Calculated properties

Compound & Symmetry & Case & Functional & Formation energy with Fermi level in mid gap [eV] \\
\hline
Li2Mg2(SO4)3 & Pbcn & F on O's site, site 8d at 0.06 0.45 0.64, in the growth that favours it most & r²SCAN with HSE06 band edges & 1.11 \\
ordered Cd0.25Zn0.75Te & P-43m, cubic & cadmium-site lithium (Li_{Cd}), in the growth regime where the defect forms most readily & r²SCAN+rVV10 with HSE06 band edges & -0.10 \\